First-principles data

- Ba1 Hf1 Se2 in R3m: WC D(E) averaged from about 0.2 eV below to about 0.2 eV above EF 0.890 states/eV per atom, mean Fermi speed 2.005 10⁵ m/s
- BeZnSeTe in P3m1, -0.75% biaxial strain in the (0001) plane: PBE0@PBE calculated min. direct gap 2.819 eV
- VBr2 in P-3m1: DFT-LDA (remark: not the ground state) cell volume per atom 23.5 Å3/atom
- Fe1 Mn1 Pd6 in P4/mmm: DFT (PBEsol) formation energy -0.16 eV/atom